tetragonal Al2ClF5 (space group I4/mmm); SevenNet-l3i5 (machine-learned potential) (remark: doubtful: the cell and its end members may not have kept one structure); energy of mixing from AlF3 and AlCl3 in the Pm-3m structure: 84.45 meV/atom